r2SCAN run on Hf2FeIr [P4/mmm] finished: permittivity at 633 nm (ε1) = 4.6, permittivity at 633 nm (ε2) = 18
r2SCAN run on TiTaPd [P4/nmm] finished: permittivity at 633 nm (ε1) = 7.1, permittivity at 633 nm (ε2) = 33
r2SCAN run on Ca2AgAu3 [Cm] finished: permittivity at 633 nm (ε1) = -2.5, permittivity at 633 nm (ε2) = 15
r2SCAN run on Pd4PtIn [Cmmm] finished: permittivity at 633 nm (ε1) = -11, permittivity at 633 nm (ε2) = 18
r2SCAN run on Pt2Ag2Au3 [C2/m] finished: permittivity at 633 nm (ε1) = -8.6, permittivity at 633 nm (ε2) = 17
r2SCAN run on CaAu4Ga2Sn [R-3m] finished: permittivity at 633 nm (ε1) = -21, permittivity at 633 nm (ε2) = 25
r2SCAN run on NdPt2B [P6_222] finished: permittivity at 633 nm (ε1) = -0.87, permittivity at 633 nm (ε2) = 19
r2SCAN run on ThNi2Si2 [I4/mmm] finished: permittivity at 633 nm (ε1) = 4.5, permittivity at 633 nm (ε2) = 17
r2SCAN run on HfZr2Pd2 [P4/mbm] finished: permittivity at 633 nm (ε1) = -6.6, permittivity at 633 nm (ε2) = 19
r2SCAN run on La2PdPtSn4 [Pm] finished: permittivity at 633 nm (ε1) = 3.1, permittivity at 633 nm (ε2) = 19
r2SCAN run on TaRu3 [Pnma] finished: permittivity at 633 nm (ε1) = -1.0, permittivity at 633 nm (ε2) = 41
r2SCAN run on CaAu11Al [C2/m] finished: permittivity at 633 nm (ε1) = -14, permittivity at 633 nm (ε2) = 13
r2SCAN run on Nb2AuAl [P4/mmm] finished: permittivity at 633 nm (ε1) = -3.8, permittivity at 633 nm (ε2) = 19
r2SCAN run on Mg3Pt4Si2 [C2/m] finished: permittivity at 633 nm (ε1) = -11, permittivity at 633 nm (ε2) = 19
r²SCAN+rVV10 run on La4SnPS2 [P2/m] finished: permittivity at 633 nm (ε1) = 4.8, permittivity at 633 nm (ε2) = 7.2
r2SCAN run on MnCoNiSi [F-43m] finished: permittivity at 633 nm (ε1) = 14, permittivity at 633 nm (ε2) = 11
r2SCAN run on Hf2Pd9In [P4/mmm] finished: permittivity at 633 nm (ε1) = 14, permittivity at 633 nm (ε2) = 37
r2SCAN run on Sc4RhPt2Ag [R-3m] finished: permittivity at 633 nm (ε1) = -4.6, permittivity at 633 nm (ε2) = 8.6
r2SCAN run on NbPd9Au2 [P4/mmm] finished: permittivity at 633 nm (ε1) = -10, permittivity at 633 nm (ε2) = 24
r2SCAN run on YScMgAl [F-43m] finished: permittivity at 633 nm (ε1) = -2.5, permittivity at 633 nm (ε2) = 24
r2SCAN run on Ni7GeSi2 [I4/mmm] finished: permittivity at 633 nm (ε1) = -9.2, permittivity at 633 nm (ε2) = 18
r2SCAN run on ZrTi2 [Cmcm] finished: permittivity at 633 nm (ε1) = -2.6, permittivity at 633 nm (ε2) = 30
r2SCAN run on ScNbSnC [P6_3mc] finished: permittivity at 633 nm (ε1) = 7.3, permittivity at 633 nm (ε2) = 21
r2SCAN run on Pd5Pt4Ag [P4/mmm] finished: permittivity at 633 nm (ε1) = -20, permittivity at 633 nm (ε2) = 19
r2SCAN run on HfRh8Sb2 [Immm] finished: permittivity at 633 nm (ε1) = -1.6, permittivity at 633 nm (ε2) = 28
r2SCAN run on ZnRh3O6 [Cmmm] finished: permittivity at 633 nm (ε1) = 3.1, permittivity at 633 nm (ε2) = 2.9
r2SCAN run on Ba2Ca3Si7 [P-62m] finished: permittivity at 633 nm (ε1) = 8.9, permittivity at 633 nm (ε2) = 7.7
r2SCAN run on La2Pt3Au4 [Fmmm] finished: permittivity at 633 nm (ε1) = -4.0, permittivity at 633 nm (ε2) = 26
r2SCAN run on La2Ag3Ga4Al [P-4m2] finished: permittivity at 633 nm (ε1) = -5.4, permittivity at 633 nm (ε2) = 17
r2SCAN run on PtInGa [Pnma] finished: permittivity at 633 nm (ε1) = -13, permittivity at 633 nm (ε2) = 6.5
r2SCAN run on ZrTaAu [P4/nmm] finished: permittivity at 633 nm (ε1) = 6.9, permittivity at 633 nm (ε2) = 19
r2SCAN run on Ta4InSiC2 [P-6m2] finished: permittivity at 633 nm (ε1) = 1.8, permittivity at 633 nm (ε2) = 21